{"formula": "C7H5BrTe2", "sg": "P21", "xc": "r2SCAN+D3(BJ)", "calculated density [g/cc]": 3.175, "mean nearest-neighbour distance [Å]": 1.364, "unit cell dimension a [Å]": 4.145, "lattice constant b [Å]": 6.393, "lattice constant c [Å]": 16.78, "∠(a, c) of the conventional cell [°]": 93.66}
{"formula": "orthorhombic VFeIrNi", "sg": "Pmmm", "case": "-0.5% biaxial strain parallel to (001)", "xc": "MACE-MPA-0 (machine-learned potential)", "strain energy Es [meV per atom]": 0.691, "mean in-plane normal stress in the tension-positive convention [GPa]": -1.789}
{"formula": "orthorhombic WTiIr2O8", "sg": "Cmm2", "xc": "SCAN", "remark": "doubtful: it includes the strain energy of another functional's geometry", "formation energy from the elements [eV/atom]": -1.86}
{"formula": "tetragonal ScNbMnFe", "sg": "P4_2/mmc", "case": "+4.5% biaxial strain parallel to (001)", "xc": "r2SCAN meta-GGA", "calculated bandgap energy [eV]": 0.00}
{"formula": "RbYbS2", "sg": "P63/mmc", "xc": "MACE-MPA-0 (machine-learned potential)", "remark": "doubtful: it relaxed to a cell whose proportions differ from the given one's by over 8%", "formation energy from the elements [eV/atom]": -1.30}
{"formula": "trigonal PdV7Ge4", "sg": "P-3m1", "xc": "optPBE-vdW", "D(E) averaged from about 0.4 eV below to about 0.4 eV above EF [states/eV per atom]": 0.977}
{"formula": "monoclinic C10H8BrN3O2", "sg": "P2_1/m", "case": "+2% (001) biaxial strain, out-of-plane dimension fixed", "xc": "HSE06+D3(BJ)", "calculated minimum direct band gap [eV]": 3.413}
{"formula": "monoclinic BaPdSn2", "sg": "C2/c", "xc": "DFT (PBEsol)", "calculated bandgap energy [eV]": 0.00}
{"formula": "Kr", "sg": "P63/mmc", "xc": "HSE06+D3", "remark": "doubtful", "directionally averaged hole effective mass (harmonic mean) [m_e]": 2.977}
{"formula": "rhombohedral RbAmO2F2", "sg": "R-3m", "case": "+0.75% biaxial strain parallel to (11-20)", "xc": "HSE06 hybrid DFT", "remark": "doubtful", "calculated bandgap energy [eV]": 2.72}
{"formula": "Ge3Bi2Se6", "sg": "R3m", "case": "at 0.5 GPa", "xc": "r2SCAN+rVV10", "(V − V0)/V0 [%]": -1.575}
{"formula": "orthorhombic NiPtGe4", "sg": "P2_12_12", "xc": "optB88-vdW", "mean atomic volume [Å³ per atom]": 17.5}
{"formula": "orthorhombic CaIrInSn", "sg": "Cmc2_1", "case": "pressurized to 2 GPa", "xc": "DFT (PBEsol)", "mean atomic volume [Å³ per atom]": 21.3}
{"formula": "monoclinic BeCdHg4Zn2Te8", "sg": "Cm", "xc": "PET-OMat-S (machine-learned potential)", "mean atomic volume [Å³ per atom]": 33.0}
{"formula": "tetragonal Ta2Co", "sg": "I4/mcm", "case": "-0.8% uniaxial deformation along [001]", "xc": "r2SCAN meta-GGA", "strain energy Es [meV per atom]": 0.905, "uniaxial stress (+ tensile, − compressive) [GPa]": -2.493}
{"formula": "monoclinic C14H4S12", "sg": "P2_1", "xc": "rVV10", "calculated bandgap energy [eV]": 1.07}
{"formula": "rhombohedral Sc2SbSe", "sg": "R-3m", "xc": "GAM", "remark": "without LO-TO splitting", "highest optical phonon frequency at Γ [cm-1]": 204}
{"formula": "triclinic C5H10N2NiO8", "sg": "P-1", "case": "pressurized to 4 GPa", "xc": "r2SCAN+rVV10", "d_max from Ni to its first coordination shell [Å]": 2.087, "(V − V0)/V0 [%]": -11.72}
{"formula": "β-CrPO4", "sg": "Cmcm", "case": "spins alternating (110) planes", "xc": "DFT (PBEsol)", "largest local magnetic moment (spin contribution) [μ_B]": 2.787, "total energy with respect to the ferromagnetically initialized calculation [meV per Cr atom]": -6.16, "observed": "CrPO4 (β, CrVO4 type, Cmcm): ordered moment = 2.5 μB (for Cr, neutron diffraction)"}
{"formula": "VNi3Se4", "sg": "P-42m", "xc": "PET-OMat-S (machine-learned potential)", "G_VRH [GPa]": 10.51, "Hill-averaged Young's modulus [GPa]": 29.03, "c11 [GPa]": 54.05, "c12 [GPa]": 31.77, "c13 [GPa]": 27.62, "c33 [GPa]": 89.03}
{"formula": "Na4Si3Ge", "sg": "Pmm2", "case": "-0.5% biaxial strain in the (010) plane", "xc": "DFT (PBEsol)", "calculated bandgap energy [eV]": 0.00}
{"formula": "hexagonal Na2Ag2GeSn", "sg": "P-6m2", "xc": "r2SCAN meta-GGA", "formation energy from the elements [eV/atom]": -0.04}
{"formula": "chromium disulfide", "case": "nanosheet", "xc": "DFT (PBEsol)", "remark": "not the ground state; without LO-TO splitting", "highest optical phonon frequency at Γ [cm-1]": 327}
{"formula": "tetragonal SrPtZnAs2", "sg": "I-4m2", "xc": "DFT (PBEsol)", "D(E) averaged from about 0.2 eV below to about 0.2 eV above EF [states/eV per atom]": 0.402}